Computed values

PET-OMat-S (machine-learned potential) predicts that orthorhombic nickel monoboride (Pnma, no. 62) has an energy of formation of -0.2 eV/atom. Experiment gives NiB (orthorhombic, Cmcm) a formation enthalpy of -46.4 kJ/mol (298 K).

rev-vdW-DF2 gives monoclinic CoTeI (P21/m, no. 11) an energy of formation of -0.3 eV/atom.

r²SCAN gives tetragonal hafnium titanium zirconium oxide HfTi2ZrO8 (I-4, no. 82) (remark: doubtful) an energy of formation of -3.5 eV/atom.

r²SCAN gives wurtzite indium nitride (P63mc, no. 186) an energy of formation of -0.1 eV/atom. When InN (P63mc) is measured, the formation enthalpy is -4.2 kcal/mol (298 K).